DFT-HSE06 gives C8H24Cl2N2O in C2/c, monoclinic a computed Eg^dir of 6.93 eV and a computed band-gap energy (incl. SOC) of 6.90 eV.
DFT-r2SCAN predicts that Nb2BAs in P63/mmc has a Nb 4d electron count per atom (filled states) of 4.1, a Nb 4d-band center vs. EF (occupied states) of -2.94 eV, a B 2p electron count per atom (filled states) of 2.5, a B 2p-band center vs. EF (occupied states) of -2.90 eV, an As 4s electron count per atom (filled states) of 1.5 and an As 4s-band center vs. EF (occupied states) of -11.59 eV.
DFT-r2SCAN gives Co2As (dicobalt arsenide) in Amm2, orthorhombic a Co 3d partial density of states at the Fermi level per eV per Co atom of 0.79, an As 4s partial density of states at the Fermi level per eV per As atom of 0.027 and an As 4p partial density of states at the Fermi level per eV per As atom of 0.14.
DFT-r2SCAN predicts that Hf2FeAu in P4/mmm, tetragonal has a size of the spin moment per hafnium atom with spin-orbit interaction included of 0.27 μ_B and a size of the spin moment per iron atom with spin-orbit interaction included of 1.88 μ_B.
DFT-r2SCAN gives FePdPt14 in Amm2, orthorhombic a cell volume per atom of 15.2 Å³ per atom.
DFT-r2SCAN predicts that LaZn2Ge2 in I4/mmm has an average QTAIM charge of La of 1.46 e, an average QTAIM charge of Zn of 0.14 e and an average QTAIM charge of Ge of -0.87 e.
DFT-HSE06 gives Cu2AuF8 in P-1 a computed energy band gap of 0.26 eV.
DFT-r2SCAN gives SrCu4As2 in R-3m, rhombohedral an imaginary part of the dielectric constant due to interband transitions at 3 eV of 10 and an imaginary part of the dielectric constant due to interband transitions at 5 eV of 7.8.
DFT-r2SCAN gives Mg2NiSn2 in C2/m, monoclinic a nearest-neighbour Ni–Sn distance of 2.56 Å and a nearest-neighbour Mg–Ni distance of 2.73 Å.
DFT-r2SCAN predicts that Ba2TiO4 (barium orthotitanate) in P21/c, monoclinic has a ∂Eg/∂p of 31.2 meV/GPa, a computed band gap volume deformation potential of -2.16 eV, a computed volume deformation potential of the minimum direct band gap of -2.98 eV and a bulk modulus of elasticity of 69.3 GPa.
r2SCAN+rVV10 predicts that MgZnSe2 in Pna21, orthorhombic has an energy offset between the first and second valence bands of 0.00 eV.
DFT-r2SCAN gives SrNi3Zn6 in R3m, rhombohedral a spectral width of the hyperbolic regime of 0.00 eV and an average imaginary part of the interband relative permittivity (800–2500 nm) of 51.
DFT-r2SCAN predicts that Ba5Pt2Au2 in Cmce, orthorhombic has an average QTAIM charge of Ba of 1.18 e, an average QTAIM charge of Pt of -1.59 e and an average QTAIM charge of Au of -1.35 e.
DFT-r2SCAN predicts that SnWO4 (stannous tungstate) in P21/c, monoclinic has an effective electron mass at 2° to the ab-plane normal of 2.1 mₑ, an electron effective mass me* along the b direction of 3.4 mₑ and an electron mass 2° off the a-axis of 5.5 mₑ.
DFT-r2SCAN gives Ba8SrPd4 in C2/m, monoclinic a computed energy band gap of 0.00 eV.
r2SCAN+U predicts that Co4InO8 in Cm, monoclinic has an average atomic basin volume of cobalt from Bader analysis of 7.3 Å^3, an average atomic basin volume of indium from Bader analysis of 14.0 Å^3 and an average atomic basin volume of oxygen from Bader analysis of 11.7 Å^3.
DFT-r2SCAN gives Ba2PdAu4Ge3 in P-4m2 an absolute value of eQV_zz/h at the palladium nucleus of 69.0 MHz and a highest NQR transition frequency for Pd of 20.7 MHz.
DFT-r2SCAN gives Zr4AuAlN2 in P-6m2, hexagonal (remark: metallic, and in good metals electrons carry most of the heat) a carrier thermal conductivity at 300 K according to the Wiedemann–Franz law of 19 W/m·K, a B/G ratio of 1.88, a speed of sound (longitudinal) of 5.93 km/s, a transverse speed of sound of 3.30 km/s, an average elastic wave velocity vm of 3.68 km/s, a θD of 430 K and an amorphous limit of the lattice thermal conductivity of 1.1 W/m·K.
DFT-r2SCAN predicts that Ti3Ir2CuGaAl2 in Amm2, orthorhombic has a Ti 3d electron count per atom (filled states) of 2.9, a Ti 3d-band center vs. EF (occupied states) of -2.46 eV, an Ir 5d electron count per atom (filled states) of 8.0, an Ir 5d-band center vs. EF (occupied states) of -3.65 eV, a Cu 3d electron count per atom (filled states) of 9.7 and a Cu 3d-band center vs. EF (occupied states) of -4.30 eV.
r2SCAN+rVV10 shifted to the HSE06 gap gives K3Ce2AcS6 in C2/m, monoclinic a refractive index along c* at a wavelength of 589 nm of 1.96, a refractive index nb at 589 nm of 2.07 and an index of refraction along a at a wavelength of 589 nm of 2.07.
r2SCAN+U gives Tl2NpBr2Cl4 in C2/m, monoclinic an absolute difference between majority- and minority-spin VBM energies of 0.35 eV and an opposite-spin conduction band edge above the CBM of 0.71 eV.
DFT-r2SCAN gives Sr2MgAl2 in Immm, orthorhombic an average QTAIM charge of Sr of 1.26 e, an average QTAIM charge of Mg of 1.02 e and an average QTAIM charge of Al of -1.77 e.
DFT-r2SCAN gives Mn2AuGa in P4/mmm, tetragonal an enthalpy of formation of -0.27 eV atom⁻¹.
DFT-r2SCAN predicts that CaP7 in P21/c has a P 3p electron count per atom (filled states) of 3.5 and an occupied P 3p band center relative to the valence band maximum of -3.94 eV.